crystal; case; theory; remark; result
clean NiSi(010) surface (indexed in Pnma with b as the shortest axis); "surface Ni atom (bonded to H and 4 Si, and to Ge of the adsorbate; 0.3 Å above the adsorbate-free surface's top heavy atom) beside intact adsorbed GeH4, coverage = 0.89/nm2"; PBEsol ΔSCF on r²SCAN+rVV10 geometries; "its lab check passed, but had no case like this; the thin slab distorts; the surface is metastable, as it has a lower form; partly dissociated, with a bond stretched by over 18%; at best metastable, as a reacted form is lower"; Ni 2p3/2 binding energy shift relative to the substrate peak -0.22 eV
InGaZnO4 in the amorphous phase; "O atom (bonded to 2 In and 1 Zn; 3.92 Å from the defect) at interstitial H (charge +1; as a hydroxyl; nearest metals In at 2.5 Å, In at 2.7 Å, Ga at 2.7 Å, Ga at 2.9 Å and In at 3.1 Å)"; r²SCAN; "such values missed their lab check; a learned potential made the glass"; "¹⁷O NMR quadrupolar coupling parameter C_Q 5.62 MHz; EFG tensor asymmetry 0.45"